DFT results

(0001) NaGaSnP2 surface [P6_3mc] / r2SCAN (remark: may be polar) / surface energy 0.9 J/m²
Fe2MnGa [Fm-3m], (110) surface / r2SCAN / surface energy 1.6 J/m²
(100) Zn12GaAl3Sb8Te10 surface [P2_1] / r2SCAN+rVV10 / surface energy 0.6 J/m²
Tc8RhGe [Amm2], (100) surface / r2SCAN / surface energy 2.3 J/m²
Cs2CdGeTe4 [I-42m], (110) surface / r2SCAN+rVV10 (remark: may be polar) / surface energy 0.7 J/m²
(10-11) LiGa6Si surface [R-3m] / r2SCAN / surface energy 1.0 J/m²
AgBS2 [I-42d], (110) surface / r2SCAN / surface energy 0.2 J/m²
(10-12) hexagonal Mn5Si3 surface [P6_3/mcm] / r2SCAN / surface energy 1.7 J/m²
(0001) NaSc3S4 surface [P6_3mc] / r2SCAN+rVV10 / surface energy 0.8 J/m²
(101) K2MnV2O7 surface [P-42_1m] / r2SCAN+U / surface energy 0.4 J/m²
(01-15) shandite-type Pd3Pb2S2 surface / r2SCAN / surface energy 0.6 J/m²
(011) Ba2Ge surface [Pnma] / r2SCAN / surface energy 0.5 J/m²
(100) PrNi5P2 surface [Immm], no spin / r2SCAN / surface energy 1.6 J/m²
(131) TlBaAg2Cu2Se4 surface [Cmm2] / r2SCAN / surface energy 0.3 J/m²
MnNi7 [Fm-3m], (100) surface / r2SCAN / surface energy 2.5 J/m²
PbSn2GeTe4 [Cm], (11-2) surface / r2SCAN+rVV10 / surface energy 0.4 J/m²